Calculated properties

crystal & method & remark & energy of reaction with all species adsorbed separately [eV] \\
\hline
the reaction Ru(C2H5)Cp(CO)* → Ru(C2H5)(CO)* + (Cp)* on Ru(10-15) & RPBE//rev-vdW-DF2 & this method puts whole depositions too far uphill & -0.48 \\